{"compound": "Cl-passivated Ge(001)-(2×1)", "system": "neutral P atom on Ge's site, 1.28 nm² cell", "method": "rev-vdW-DF2//r2SCAN+rVV10", "remark": "r2SCAN+rVV10 missed its lab check", "segregation energy from the ninth atomic layer to the top atomic layer (negative if favourable) [eV]": 0.16, "segregation energy from the ninth atomic layer to the second atomic layer (negative if favourable) [eV]": -0.29, "segregation energy from the ninth atomic layer to the third atomic layer (between the dimer rows) (negative if favourable) [eV]": 0.05, "segregation energy from the ninth atomic layer to the third atomic layer (under a dimer row) (negative if favourable) [eV]": -0.25, "segregation energy from the ninth atomic layer to the fourth atomic layer (between the dimer rows) (negative if favourable) [eV]": -0.06, "segregation energy from the ninth atomic layer to the fourth atomic layer (under a dimer row) (negative if favourable) [eV]": -0.20}